HISS predicts that Mo$_{5}$S$_{6}$Se$_{4}$ (space group Cm, No. 8) has a calculated band gap of 1.50 eV.
HSE06 hybrid DFT predicts that Ru$_{5}$CuNi$_{4}$Co$_{4}$ (space group Pm, No. 6) has a calculated band gap of 0.00 eV.
HSE12s+SOC gives the (110) surface of Sr2Ta2O7 (space group C2/m) (5.6 Å film) a calculated band gap of 5.48 eV. In experiments on bulk Sr2Ta2O7 (Cmcm), the band gap is 4.6 eV (powder).
HISS predicts that a (110) slab of Al$_{2}$CuAg$_{3}$ (~9 Å thick, indexed on the ordered crystal's axes, outermost Ag replaced by Pt) has a calculated band gap of 0.00 eV.
BEEF-vdW gives Sr2RuGa3 (space group P63/mmc) a calculated band gap of 0.00 eV.
GGA-PBEsol gives the (11$\bar{2}$0) face of SrLi$_{2}$Na$_{2}$P$_{2}$ (space group R$\bar{3}$m, No. 166) (11.1-Å-thick slab) a calculated band gap of 0.90 eV.
HSE06 hybrid DFT predicts that the (110) face of half-Heusler RuVSb (space group F$\bar{4}$3m, No. 216) (12.7-Å-thick slab) has a calculated band gap of 0.59 eV.
HSE06+D3 gives V$_{2}$Se$_{5}$ (space group Pmmn, No. 59) a calculated band gap of 1.03 eV.